monoclinic Ga2O3, Al_{Ga}-Ca_{Ga} pair, charge +1, spin 1, on the Ga site with 6 O at a mean 2.00 Å and the Ga site with 6 O at a mean 2.00 Å, about C1 symmetry, nucleus: Ca with 6 O at 2.12 to 2.31 Å, part of the defect, 2.31 Å from the atom with the most spin | HSE06 hybrid DFT (remark: the isotropic part lacks core polarization) | smallest-magnitude principal value of the ⁴³Ca hyperfine tensor: 2.16 MHz | middle principal ⁴³Ca hyperfine interaction constant by absolute value: 2.74 MHz | largest-magnitude principal value of the ⁴³Ca hyperfine tensor: 2.92 MHz
cubic Y2O3 (Ia-3), Ca_{Y}-N_{O} pair, charge +1, spin 1/2, on the Y site with 6 O at a mean 2.28 Å, about C1 symmetry, nucleus: Ca with 5 O at 2.27 to 2.33 Å and 1 N at 2.36 Å, part of the defect, 2.36 Å from the atom with the most spin | HSE06 hybrid DFT (remark: the isotropic part lacks core polarization) | smallest-magnitude principal value of the ⁴³Ca hyperfine tensor: -1.32 MHz | middle principal ⁴³Ca hyperfine interaction constant by absolute value: 2.52 MHz | largest-magnitude principal value of the ⁴³Ca hyperfine tensor: 3.00 MHz